DFT results

According to r²SCAN, MgTa2S4 in Imm2 (at 4 GPa) has a cell parameter a of 3.308 Å, a unit-cell parameter b of 13.17 Å, a lattice parameter c of 5.671 Å, a mass density of 6.916 g cm⁻³ and a mean nearest-neighbour distance of 2.465 Å.